Calculated properties

Crystal  System  Theory  Remark  ΔG°(25 °C) [kJ mol⁻¹]
the aqueous conversion of [Y(NH2O)(H2O)6]²⁺ (dodecahedral, singlet, ligand bound by 1 O on N and 1 amine N) to [Y(NH2OH)(OH)(H2O)6]²⁺ (square antiprismatic, singlet, ligand bound by 1 O on N, protonated at amine N)  balanced by liquid water; ligand, in any protonation state: hydroxylamine  ωB97M-V/SMD//B3LYP-D4 with 12 explicit outer waters and a learned potential's vibrations  not checked against measurements; unsure by about 10 kJ/mol  11.0
aqueous conversion of [Zr(C4H4O5)(OH)2(H2O)2] (distorted pentagonal bipyramidal, singlet, ligand bound by 1 alcohol OH and 2 carboxyl O, protonated at coordinated alcohol O) to [Zr(C4H5O5)(OH)3(H2O)] (octahedral, singlet, ligand bound by 1 alcohol OH and 1 carboxyl O, protonated at carboxyl O and coordinated alcohol O)  balanced by liquid water; ligand, in any protonation state: L-malate  LC-ωPBE-D3(BJ)/SMD//B3LYP-D4 with no outer waters  not checked against measurements  7.0
aqueous conversion of [Cd(C2H8N2)2(H2O)2]²⁺ (distorted octahedral, singlet, ligand bound by 4 amine N) to [Cd(C2H8N2)2(H2O)]²⁺ (trigonal bipyramidal, singlet, ligand bound by 4 amine N)  balanced by liquid water; ligand, in any protonation state: ethylenediamine  ωB97M-V/SMD//B3LYP-D4 with no outer waters  not checked against measurements  0.7
aqueous conversion of [Ce(C2H4O7P2)(H2O)4]⁻ (roughly pentagonal bipyramidal, doublet, ligand bound by 3 phosphoryl O, protonated at alcohol O) to [Ce(C2H5O7P2)(OH)(H2O)4]⁻ (capped octahedral, doublet, ligand bound by 2 phosphoryl O, protonated at alcohol O and phosphoryl O)  balanced by liquid water; ligand, in any protonation state: 1-hydroxyethane-1,1-diphosphonate  LC-ωPBE-D3(BJ)/SMD//B3LYP-D4 with no outer waters  not checked against measurements  31.0
the aqueous conversion of [Cd(C3H4N2)2(H2O)4]²⁺ (octahedral, singlet, ligand bound by 2 ring N, protonated at ring N ×2) to [Cd(C3H4N2)2(H2O)5]²⁺ (pentagonal bipyramidal, singlet, ligand bound by 2 ring N, protonated at ring N ×2)  balanced by liquid water; ligand, in any protonation state: pyrazole  LC-ωPBE-D3(BJ)/SMD//B3LYP-D4 with no outer waters  not checked against measurements  13.0
aqueous conversion of [Fe(C3H4N2)2(H2O)4]²⁺ (octahedral, quintet, ligand bound by 2 ring N, protonated at ring N ×2) to [Fe(C3H4N2)2(H2O)3]²⁺ (trigonal bipyramidal, quintet, ligand bound by 2 ring N, protonated at ring N ×2)  balanced by liquid water; ligand, in any protonation state: imidazole  LC-ωPBE-D3(BJ)/SMD//B3LYP-D4 with no outer waters  not checked against measurements  4.2
aqueous conversion of [In(C4H4O6)(OH)(H2O)4] (octahedral, singlet, ligand bound by 1 carboxyl O, protonated at alcohol O ×2) to [In(C4H4O6)(OH)(H2O)3] (octahedral, singlet, ligand bound by 1 alcohol OH and 1 carboxyl O, protonated at alcohol O and coordinated alcohol O)  balanced by liquid water; ligand, in any protonation state: L-tartrate  r2SCAN-D4/SMD//B3LYP-D4 with no outer waters  not checked against measurements  10.5
aqueous conversion of [Cd(C5H7O2)(OH)(H2O)3] (octahedral, singlet, ligand bound by 2 carbonyl O) to [Cd(C5H7O2)(OH)(H2O)2] (trigonal bipyramidal, singlet, ligand bound by 2 carbonyl O)  balanced by liquid water; ligand, in any protonation state: acetylacetonate  ωB97M-V/SMD//B3LYP-D4 with 12 explicit outer waters and a learned potential's vibrations  not checked against measurements; unsure by about 10 kJ/mol  4.0